We ran one-shot HSE06 on r²SCAN+rVV10 orbitals and geometries on a freestanding (100)-oriented monoclinic ZrO2 (P21/c) thin film with a thickness of 6 cation layers (2 NH3(ads) per side per cell, cell area 28 Å²) (remark: not checked against measurements; sensitive to the arrangement of H; the k-mesh can miss a band edge) and found that its ionisation energy (mean of both faces) is 5.28 eV.

We ran r²SCAN+rVV10 on a freestanding (011)-oriented monoclinic HfO2 (P21/c) thin film with a thickness of 8 cation layers (1-by-2 cell, both faces clean) (remark: the same calculation in HSE06 missed its lab check; the k-mesh can miss a band edge) and found that its ionisation energy (from the bulk band edge, mean of both faces) is 6.37 eV.